Simulation summary

crystal, symmetry, case, functional, result
Ge5Si, P3m1, +0.75% biaxial strain in the (11-20) plane, PBEsol, energy relative to the unstrained structure 1.249 meV per atom; direction-averaged in-plane stress σ_ip (positive for tension) 1.230 GPa
Ba-I, -, at 1.5 GPa, PBEsol, density of electronic states g(E) within roughly 0.2 eV on either side of the Fermi level 1.165 states/eV per atom; average band velocity magnitude at E_F 4.246 10⁵ m/s; ħω_p (directional average) 3.522 eV; ρ_0λ averaged over transport directions 18.55 10⁻¹⁶ Ω m²